Computed values

## ZrSi₂ in No. 63, Rh diffusion by exchange with a vacancy, replacing Si, paired with a vacancy on the Si sublattice, axis lengths c < a < b
optB86b-vdW on r2SCAN geometries results
remark: not checked against measurements
solute–vacancy binding energy (positive = attractive): -0.24 eV

## one extra Mn atom in 7% F fluorosilicate glass (SiOF), energetically preferred site of each cell, arithmetic mean over cells
DD-PBE0 on r2SCAN geometries results
remark: not checked against measurements; the glass is a bond-switching model
(2+/1+) level relative to the valence band maximum: 6.02 eV
(1+/0) level relative to the valence band maximum: 6.52 eV

## surface dissociation step H₂(ad) → 2 H(ad) on rhodium(211) with a pre-existing oxygen coverage of 7.5 atoms per nm², 1.07 nm² surface supercell
RPBE//rev-vdW-DF2 results
remark: not checked against measurements
surface reaction energy ΔE, each adsorbate in its own cell: -0.28 eV

## the reaction WF6* → WF5* + F* on Si-terminated tetragonal WSi2(112) precovered with 18.5 W per nm², 1.24 nm² cell
harmonic transition-state theory on rev-vdW-DF2 results
remark: this method missed its lab check on clean surfaces' barriers; an adsorbed state may be short-lived; it may split as it lands; the layer is metastable; only an estimate, as no saddle converged; may be too fast, as any rise to the separated fragments isn't counted
log10 of the forward rate constant in s⁻¹ at 200 °C: 12.5
log10 of the forward rate constant in s⁻¹ at 300 °C: 12.5
log10 of the forward rate constant in s⁻¹ at 400 °C: 12.6

## 2×1 reconstruction of clean Si₀.₇₅Ge₀.₂₅(001), band of the Si-P stretch of PH2 bonded to Si (mixed with the motion of the slab's own bonds; one mode per cell) at the reacting site after the step PH3(g) → PH2* + H* (at the two atoms of one dimer (bare Si and bare Si)), 2.4 nm² supercell
PBEsol results
remark: not checked against measurements; the product may have lower forms; rough, from few k-points
sum of the two in-plane components of the infrared intensity per cell: 8.3 km/mol

## amorphous 2:1:1 indium-gallium-zinc oxide, O atom (bonded to 2 Ga and 2 Zn; 3.57 Å from the defect) at an O vacancy (charge +2; the missing O was bonded to 2 Ga and 1 Zn; nearest metals Ga at 1.8 Å, Zn at 1.9 Å, Ga at 2.7 Å, Ga at 2.7 Å and Ga at 3.4 Å)
r2SCAN results
remark: such values missed their lab check; a learned potential made the glass; the sign means little, as η is near 1
¹⁷O NMR quadrupolar coupling parameter C_Q: 2.33 MHz
ηQ: 0.92

## the reaction COOH* → CO2* + H* on Si/Ti-terminated C54-TiSi2(131) (axes a < b < c)
RPBE//rev-vdW-DF2 results
remark: not checked against measurements
surface reaction energy ΔE, each adsorbate in its own cell: -0.52 eV

## clean TiN(100), ordered monolayer of the sulfonic acid C10H5F17O3S (R-SO3H → RSO3* + ½ H2, R = 1H,1H,2H,2H-perfluorodecyl), areal density 3.2 nm⁻², 2-molecule supercell
rev-vdW-DF2 results
remark: not checked against measurements
monolayer formation energy per molecule from the uncoated substrate and the vapor (negative values favorable): -3.32 eV
grafting energy per unit area from the vapour onto the ungrafted surface (negative = favourable): -10.6 eV/nm²
work function of the bare surface: 3.18 eV

## amorphous In-Ga-O with In:Ga = 1:5, O atom (bonded to 1 In and 3 Ga; to 1 In and 2 Ga without the defect; 2.38 Å from the defect) at an O vacancy (charge 0; the missing O was bonded to 2 In and 2 Ga; nearest metals Ga at 1.0 Å, Ga at 2.2 Å, In at 2.2 Å, In at 2.8 Å and Ga at 3.2 Å)
r2SCAN results
remark: not checked against measurements; a learned potential made the glass; with the core hole its sign may differ
initial-state O 1s core-level binding energy shift relative to the O average in the defect-free film: 0.53 eV
change in the atom's initial-state O 1s binding energy on introducing the defect: 0.64 eV

## Sb_Ta substitutional defect in amorphous Ta₄₀W₃₅Si₂₅, arithmetic mean over sites
r2SCAN results
remark: a learned potential made the glass
net Bader charge of Sb: -0.46 e
Bader volume of Sb: 20.3 Å3
Sb magnetic moment: 0 μ_B
NN distance around Sb: 2.69 Å

## magnesium on the gallium site with added hydrogen near the interface of a-SiO₂ on a-InGaZnO₄, 2.7 Å into the a-InGaZnO₄ from interface 1
HSE06 results
remark: one site in one model; a metastable level; involves a charge at which the stack's own anions bond to each other; this method missed its lab check
ε(+2/+1) − E_VBM, a-InGaZnO₄: 1.14 eV

## gaseous FeF(CO)3, name: tricarbonylfluoroiron
binary-encounter-Bethe (BEB) theory on G0W0 levels//ωB97X-D3(BJ) results
remark: not checked against measurements; a ground state's spin is unsure
peak total electron-impact ionisation cross-section: 14.1 Å²
energy of the electron-impact ionisation cross-section maximum: 102 eV

## P-4m2 GaAlAs₂ with 3.4×10²⁰ Be atoms/cm³ occupying 3.12% of the Ga positions, long-range-ordered alloy, regularly spaced neutral dopants, constrained to the pristine r2SCAN cell, no SO coupling
LAK on r2SCAN geometries results
remark: not checked against measurements
Fermi level position below the VBM in a rigid-band model of the undoped host with the same number of holes: 0.120 eV
DOS at the Fermi level in the rigid-band approximation (undoped host, same hole density): 4.6e+21 per eV per cm³

## H-terminated Si(100)-(2×1) (one H per dimer atom), etch step (*Si)2(*SiH)SiH + Br(g) → (*Si)2(*SiH)Si• + HBr(g) (Br• taking H), 1.18 nm² supercell
r2SCAN+rVV10 results
remark: this method missed its lab check on barriers; a barrierless path may exist; a lower path may exist; semilocal DFT tends to lower or remove radicals' barriers; the saddle may be that of another motion
energy barrier measured from the path's initial state: 0.00 eV

## bare Mo(110), one impact of a neutral 25 eV H atom, incident along the normal, on a line that passes 0.87 Å from Mo at the top and 0.84 Å from Mo 2.1 Å below the top, slab at 0 K, depths below the host's highest atom, negative above it
r2SCAN molecular dynamics results
remark: one trajectory, not a mean; leaves out the loss to the electrons, which may be larger
projectile–nearest-atom separation at 0.1 fs: 2.85 Å
projectile–nearest-atom separation at 1 fs: 2.25 Å
projectile–nearest-atom separation at 1.9 fs: 1.69 Å
projectile–nearest-atom separation at 2.8 fs: 1.20 Å
projectile–nearest-atom separation at 3.8 fs: 1.08 Å
projectile–nearest-atom separation at 4.7 fs: 1.48 Å

## α-cristobalite SiO2(101) with 4.9 single silanols per nm², reaction O-InMe2* + glycol → O-InMe(OCH2CH2OH)* + CH4 (co-reactant's ligand exchange; following O-H* + InMe3 → O-InMe2* + CH4; the grafted In is bonded to one O and one OH of the surface), 1.63 nm² cell
transition-state theory on RPBE//r2SCAN+rVV10 results
remark: r2SCAN+rVV10 missed its lab check on barriers
log10 of the rate constant (s⁻¹) for reaction from the adsorbed state at 100 °C: -4.9
log10 of the rate constant (s⁻¹) for reaction from the adsorbed state at 200 °C: -1.3
log10 of the rate constant (s⁻¹) for reaction from the adsorbed state at 300 °C: 1.0
log10 of the rate constant (s⁻¹) for reaction from the adsorbed state at 400 °C: 2.7

## ZrSSe-on-ZrS₂ bilayer, with the ZrSSe layer ordered Se-Zr-S upward, going from AbC AbC to AbC BcA stacking by sliding, stacking listed bottom to top, anions in uppercase, layers strained to a common in-plane lattice constant
r2SCAN+rVV10 results
remark: not checked against measurements
interlayer binding energy in AbC AbC stacking: 17.32 meV/Å^2
interlayer sliding barrier out of the AbC AbC stacking: 27.35 meV per unit cell
energy barrier per unit area for interlayer sliding away from AbC AbC stacking: 2.301 meV/Å^2
energy barrier for sliding out of AbC BcA stacking: 4.01 meV per unit cell
peak shear stress τ_max, sliding from the AbC AbC stacking: 440 MPa

## amorphous In-Ga oxide (In:Ga = 1:1), O atom (bonded to 3 Ga; 2.46 Å from the defect) at an O vacancy with one H 3.0 Å away (charge +1; as H on metal; the missing O was bonded to 2 In and 2 Ga; the metals nearest to the vacant site are In at 2.2 Å, Ga at 2.4 Å, Ga at 2.4 Å, In at 2.8 Å and Ga at 3.4 Å)
r2SCAN results
remark: such values missed their lab check; a learned potential made the glass
¹⁷O NMR quadrupolar coupling parameter C_Q: 6.64 MHz
ηQ: 0.51

## interstitial H in amorphous In-Ga-Sn-Zn oxide (In:Ga:Sn:Zn = 2:1:1:2), 145-atom sample no. 3
DD-PBE0 + transition-state theory with r2SCAN prefactors results
remark: a learned potential made the glass; the activation energy is too high, to judge by measurements on In-Ga-Zn oxides
lg(D / cm² s⁻¹) at 100 °C, Fermi level at EC, with trapping at charge -1: -15.0
lg(D / cm² s⁻¹) at 200 °C, Fermi level at EC, with trapping at charge -1: -12.1
lg(D / cm² s⁻¹) at 300 °C, Fermi level at EC, with trapping at charge -1: -10.3
lg(D / cm² s⁻¹) at 400 °C, Fermi level at EC, with trapping at charge -1: -9.0

## Ru in No. 225, under [111] uniaxial compressive stress
PBEsol results
remark: not checked against measurements; in r2SCAN an instability sets in before the peak
ideal strength in compression (first peak of true stress vs. strain): 100.9 GPa
compressive ε_eng at σ_peak: 14.6 %

## gas-phase oxidative addition Ru(PhEt) + H2S → RuH(PhEt)(SH), PhEt: ethylbenzene
r2SCAN-D4//ωB97X-D3(BJ) (ωB97X-V for some structures) results
remark: the same calculation in ωB97M-V missed its lab check on activation energies; spin-contaminated
H(TS) − H(separated reactants) at 298 K on the singlet (S = 0) surface: -74.4 kJ/mol

## aqueous conversion of [VO2(C2H5NO2)2(H2O)]⁺ (trigonal bipyramidal, singlet, ligand bound by 2 carboxyl O, protonated at amine N ×2) to [VO(C2H5NO2)2(OH)2(H2O)]⁺ (octahedral, singlet, ligand bound by 2 carboxyl O, protonated at amine N ×2), balanced by liquid water; ligand, in any protonation state: glycinate
PBE0-D3(BJ)/SMD//B3LYP-D4 with no outer waters results
remark: not checked against measurements
standard Gibbs energy change at 25 °C: 10.0 kJ/mol

## 4H-SiC, (F(C) + Ge(Si)) complex, 4H polytype, charge +3, on the C site with 4 Si at 1.88 to 1.90 Å and the Si site with 4 C at 1.89 to 1.90 Å, atom: Ge with 3 C at 1.89 Å and 1 F at 2.36 Å, part of the defect
HSE06 ΔSCF on r2SCAN geometries results
remark: such values missed their lab check
Ge 2p XPS chemical shift vs. Ge on the Si site (q = 0): 2.15 eV

## step TiBr₄* + H* → TiBr₃* + HBr* on Al-terminated Al₃Ti(110) at a pre-existing H coverage of 17.1 per nm², 1.4 nm² surface supercell
harmonic transition-state theory on rev-vdW-DF2 results
remark: this method missed its lab check on clean surfaces' barriers; the barrier may be too high, as the path starts above the reactants' lowest state; the layer rearranges into a higher form than its reference, and a lower one may exist; the search may have missed a lower arrangement of the layer; may be too fast, as any rise to the separated fragments isn't counted
log10 k_fwd (s⁻¹ per site, unit coverages) at 200 °C: -11.8
log10 k_fwd (s⁻¹ per site, unit coverages) at 300 °C: -7.3
log10 k_fwd (s⁻¹ per site, unit coverages) at 400 °C: -4.1

## monoclinic ZrO₂ in No. 14, (Cl(O) + Ga(Zr)) complex, charge -1, spin 1/2, on the O site with 3 Zr at a mean 2.09 Å, about C1 symmetry, nucleus: Cl with 1 Ga at 2.34 Å and 2 Zr at 2.51 to 2.54 Å, part of the defect, 2.51 Å from the atom with the most spin
HSE06 results
remark: this charge is never the stable one
³⁵Cl quadrupole coupling constant: -16.9 MHz
quadrupolar asymmetry parameter ηQ: 0.66
N↑ − N↓ in the atom's Voronoi cell: 0.010 electrons
p-projected spin magnetization within the atom's PAW sphere: -0.001 electrons
Nd↑ − Nd↓ in the atom's PAW sphere: 0.002 electrons

## Si–N bond rupture upon HF attack on the silicon nitride model compound Si(NHSiH₃)₂(NH₂)-NHSiH₃ in aqueous media, 3 additional explicit water molecules, 1 M etchant, associative mechanism
PBE0-D3(BJ)/SMD//B3LYP-D4 results
remark: this method missed its lab check
free energy ΔG of the fourth reaction intermediate referenced to infinitely separated reactants (adduct, 25 °C): -6.4 kJ/mol
ΔG(TS4) vs. separated reactants (Si–N cleavage, 25 °C): 5.7 kJ/mol

## initially clean Al(110) with 8.9 F atoms added per nm², recoil ejection of F from the surface, outermost F coordinated to 1 Al of the surface, one run after a 8.492 eV kick straight out along the normal, lateral cell area 0.90 nm², 0 K
r2SCAN molecular dynamics results
pull-back force on F at 6.02 fs: 4.42 eV/Å
pull-back force on F at 13.06 fs: 3.83 eV/Å
pull-back force on F at 20.13 fs: 3.01 eV/Å
pull-back force on F at 30.59 fs: 1.58 eV/Å
pull-back force on F at 43.24 fs: 0.75 eV/Å
pull-back force on F at 57.59 fs: 0.26 eV/Å

## bare GaN(10-10), ordered monolayer of the carboxylic acid C7HF5O2 (R-COOH → RCOO* + H*, R = pentafluorophenyl, H* on a surface anion), 3.04 molecules per nm², 1 per cell
rev-vdW-DF2 results
remark: this kind of calculation missed its lab check
z_max(molecules) − z_max(uncoated surface), excluding H atoms: 6.6 Å

## monoclinic Ga₂O₃, (Ge(Ga) + Zn(Ga)) complex, charge 0, on the Ga site with 4 O at 1.84 to 1.87 Å, atom: Ge with 4 O at 1.74 to 1.79 Å, part of the defect
r2SCAN ΔSCF results
remark: such values missed their lab check
Ge 2p XPS chemical shift vs. Ge on the Ga site (q = +1): -0.52 eV
initial-state contribution to the Ge 2p core-level shift relative to substitutional Ge on the Ga site in charge state +1: -0.52 eV
core-hole screening contribution to the Ge 2p binding-energy shift with respect to substitutional Ge_Ga with charge +1: 0.00 eV

## Hf(NH₃)Cl(ads) → HfCl(ads) + NH₃(ads) on mixed-terminated (Hf/N) HfN(100)
rev-vdW-DF2 results
remark: this method missed its lab check; the saddle is mainly another motion than the bond's breaking
energy barrier for the surface reaction from the adsorbed initial state: 0.55 eV

## the gas-phase dissociative ionization e⁻ + Sn(OEt)4 → Sn(OEt)3 + OEt⁺ (rearranged) + 2 e⁻
r2SCAN-D4//ωB97X-D3(BJ) results
remark: not checked against measurements
thermochemical threshold Eth(0 K): 9.30 eV

## cleavage of the Si–Si bond in the Si cluster model SiH(SiH₃)₂-SiH₃ by aqueous F⁻, 3 additional explicit water molecules, 1 M etchant, associative mechanism
PBE0-D3(BJ)/SMD//B3LYP-D4 results
remark: this method missed its lab check
free energy of the pre-reaction complex with respect to the isolated reactants at 25 °C: 36.9 kJ/mol
Gibbs free energy of the first intermediate (adduct) relative to the separated reactants at 25 °C: 62.9 kJ/mol
relative Gibbs energy ΔG of INT2 (bond cleaved, incoming group bound to the central atom, 25 °C, separated reactants as zero): 116.6 kJ/mol
Gibbs free energy change from the separate reactants to transition state 3 (forming the Si–O bond and transferring H) at 25 °C: 120.0 kJ/mol
Gibbs free energy change from the separated reactants to the product complex at 25 °C: 13.7 kJ/mol